Simulation summary

Crystal; Space group; System; Method; Remark; Result
monoclinic Ge4Bi3InTe10; Pm; neutral Ge_Te defect (site 10 of 10), supercell size: 36 atoms, reference: pure elements; rVV10; -; energy of formation 1.18 eV
(100) tetragonal WMo8 surface; I4/mmm; film thickness 9.4 Å; HSE06 hybrid DFT; -; work function Φ 3.59 eV
CoNi2; -; film with its surfaces parallel to the (001) planes, ~12 Å thick ({111} of the parent cubic lattice), outermost Ni replaced by Pt; r2SCAN meta-GGA; -; net spin moment 0.98 μB per atom
(010) TiAs2-type HfSb2 surface; -; film thickness 3.7 Å; DFT (PBEsol); -; electronic DOS in a window of about ±0.2 eV centered on the Fermi energy 0.833 states/eV per atom
tetragonal HfAsP; P4/nmm; -; r2SCAN+SOC; doubtful: it includes the strain energy of another functional's geometry; heat of formation -0.91 eV per atom
(110) tetragonal ZrAg4 surface; I4/m; film thickness 4.6 Å; HSE06 hybrid DFT; -; work function Φ 4.25 eV
tetragonal Mg3PtAu2; P4/mmm; -; DFT (PBEsol); -; "C33 125.3 GPa; C44 67.68 GPa; νH 0.341"
tetragonal ZrRuAu2; P4/mmm; -; r2SCAN meta-GGA; -; "cell parameter a 3.924 Å; lattice parameter c 4.392 Å"
monoclinic V3WCo4Ge4; Pm; -; HSE06 hybrid DFT; -; volume 12.5 Å3/atom
SrCa8Sb6; R-3; neutral Sb vacancy, 30-atom cell; r2SCAN meta-GGA; -; "calculated maximum bandgap in the neighbourhood of the Fermi energy 0.493 eV; calculated energy gap between occupied and unoccupied states 0.151 eV"
CaPbO3; Pnma; -; DFT (PBEsol); -; calculated minimum direct band gap 1.016 eV
cubic ZnCd3Se4; P-43m; Hg_Zn defect, on 1 of 4 sublattice sites; WC; doubtful: it includes the strain energy of another functional's geometry; substitutional energy 0.88 eV
(100) monoclinic Sr5N2S2 surface; C2/m; film thickness 11.3 Å; r2SCAN meta-GGA; -; ionization potential 3.15 eV
(100) tetragonal SrMg2AuGa surface; I4mm; film thickness 6.6 Å; HSEsol; -; work function Φ 3.28 eV
Sc3SiTe2; C2/m; Sn substituting for Si, 1 in 6; GAM; doubtful: it includes the strain energy of another functional's geometry; substitutional energy 0.67 eV
Ta3WMo2; Cmmm; (100) surface, 4.6 Å film; DFT (PBEsol); -; surface energy γ 2.92 J/m2
Ca3Pd2Au; -; film with its surfaces parallel to the (110) planes, thickness ≈ 7 Å; DFT (PBEsol); -; work function Φ 3.20 eV
Ta4Pt5Zn; P4/mmm; Pd substituting for Pt (site 1 of 3), 4% Pd; r2SCAN meta-GGA; -; electronic DOS in a window of about ±0.4 eV centered on the Fermi energy 0.489 states/eV per atom
monoclinic ScGaSi2O7; C2; -; DSH; -; calculated energy band gap 7.81 eV
tetragonal K2AuBr4; P4/mmm; neutral Va_K defect, 28-atom host supercell; DFT (PBEsol); -; electronic DOS in a window of about ±0.4 eV centered on the Fermi energy 0.294 states/eV per atom
tetragonal InAl4P5; I-4m2; neutral Va_In defect, supercell size: 50 atoms, reference: pure elements; r2SCAN meta-GGA; -; energy of formation 4.42 eV
AuSb; Pnma; (001) surface, 11.2 Å film; DFT (PBEsol); -; "⟨dNN⟩ 2.738 Å; slab thickness between the outermost nuclei 9.059 Å; shortest nearest-neighbor distance 2.684 Å"
monoclinic SnPt3S4Se4; Cm; ultrathin sheet, 1-layer; DFT-LDA; -; calculated minimum direct band gap 1.024 eV
Ir4Al; -; film with its surfaces parallel to the (100) planes, approx. thickness: 9 Å, orientation: {310} (parent cubic basis); PBEsol+SOC; -; work function Φ 4.95 eV